Compound & Symmetry & Method & Remark & ΔE$_{f}$ [eV per atom] \\
\hline
CsAuZrF$_{6}$ & C2, #5 & PET-MAD-S 1.6 (machine-learned potential) & - & -3.01 \\
ZrTi$_{2}$Pd$_{3}$Zn$_{6}$ & Imm2, #44 & N12 & - & -0.40 \\
MgHg3S4 & P-43m & LDA & - & -0.59 \\
Zr2TaRu6In3 & Cmmm & r2SCAN & - & -0.44 \\
FeNi$_{5}$Ga$_{2}$ & I4/mmm, #139 & r2SCAN & - & -0.24 \\
NaCu$_{4}$P$_{3}$ & R$\bar{3}$m, #166 & r2SCAN & - & -0.17 \\
CoGe$_{2}$ (cobalt digermanide) & Pnnm, #58 & BLYP & doubtful: it includes the strain energy of another functional's geometry & 0.13 \\
MgYLu$_{2}$O & P4/mmm, #123 & SCAN & - & -1.28 \\
PdPtBr6 & R-3 & SG4 & - & -0.28 \\
Ca$_{2}$MgTe$_{2}$S & Immm, #71 & BEEF-vdW & - & -1.53 \\
NbVPd$_{2}$ & P4/mmm, #123 & r²SCAN+SOC & - & -0.24 \\
ZrTiPt2Cu2In2 & P-4m2 & SG4 & - & -0.55 \\
LaAgMgCd$_{4}$ & P4/mmm, #123 & PET-OMAD-S (machine-learned potential) & - & -0.13 \\
CuAl$_{2}$SbSe$_{2}$ & I$\bar{4}$m2, #119 & PBEsol+D3(BJ) & doubtful: it includes the strain energy of another functional's geometry & -0.29 \\
CdHgZn$_{5}$S$_{7}$ & R3m, #160 & r²SCAN+D3(BJ)+SOC & doubtful: it includes the strain energy of another functional's geometry & -0.87 \\
Mg2YPd3 & P4/mmm & r²SCAN+SOC & - & -0.75 \\